DFT results

| compound | case | theory | remark | yttrium segregation energy with respect to the slab center (negative values favor segregation) [eV per Y] |
|---|---|---|---|---|
| free-standing (-111) slab of monoclinic (P21/c) Hf0.5Zr0.5O2 with 6 cation layers | Hf and Zr in alternate planes, bare, doped with 1 Y for Hf and 1 interstitial H per 44 Å² cell, dopants in the second cation layer | r2SCAN on r2SCAN+rVV10 geometries | the same calculation in r2SCAN+rVV10 missed its lab check | 0.019 |
| free-standing (111)-cut slab of CaF₂-type CeO2 (Fm-3m) containing 6 cation planes | 1×2 cell, bare faces, 2 yttrium in place of cerium and 1 oxygen vacancy per 102 Å² cell, dopants in the first cation layer from the surface | one-shot HSE06 on r2SCAN+rVV10 orbitals and geometries | the same calculation in r2SCAN+rVV10 missed its lab check | -0.075 |
| isolated slab with 6 metal-atom layers built from bulk ferroelectric Pca21 ZrO2 in the (001) orientation | polar along c, 1×2 in-plane supercell, 2 ion pairs adsorbed (OH⁻ on the positive side, H⁺ on the negative side), 2 substitutional yttrium on zirconium sites and 1 oxygen vacancy per 53 Å² supercell, dopants in the cation plane nearest the negative polar surface | r2SCAN+rVV10 | this method missed its lab check; includes a lasting rearrangement of the host; the doped film is only metastable with the dopants in the middle; includes a rearrangement of a face with the dopants in the middle | -0.264 |